Computed values

When MnFeHfSi2 (I-4m2) is calculated with PBEsol, the lowest optical phonon frequency at Γ (imaginary shown as negative) is 136.9 cm^-1.
We ran r2SCAN on Ni2AuIn (P4/mmm) and found that its DOS near E_F (about ±0.4 eV) is 0.529 states/eV per atom and its E − E(Fm-3m ordering) is 39.67 meV/atom.
When Rb2Ge2Se5 (P21/c) is calculated with vdW-DF-C09, the effective mass of electrons is 0.37 mₑ.
When BaIn4Sb2 (C2/m) (+1.5% shear strain between [001] and [010]) is calculated with PBEsol, the mean nearest-neighbour distance is 2.979 angstrom, the shortest center-to-vertex distance in the Ba coordination polyhedron is 3.558 angstrom and the longest Ba bond length in the first coordination shell is 4.204 angstrom.